Computed values

1. clean Ge(001)-(2×1) surface, reaction GeH4(g) → GeH3* + H* (dissociative adsorption; GeH3 goes to the P atom and H to the Ge atom) at the two atoms of one dimer (bare Ge and bare P), periodic surface cell, 2.56 nm²: r2SCAN+rVV10 Ge–P distance for the bond formed in the reaction, in the product 2.31 Å, H–Ge distance for the bond formed in the reaction, in the product 1.55 Å